First-principles data

We ran PBEsol on rescaled r²SCAN geometries on the Mo-O pair (Mo on Cu's site and interstitial O) in Cu (space group Fm-3m) (108-site supercell) (remark: not checked against measurements; only an order of magnitude, with no vibrational entropy) and found that its log10 of the equilibrium association constant K = [XY]/([X][Y]) in dilute solution at 100 °C (pair and free-solute concentrations per host atom) is 10.6 and its log10 of the equilibrium association constant K = [XY]/([X][Y]) in dilute solution at 400 °C (pair and free-solute concentrations per host atom) is 6.2.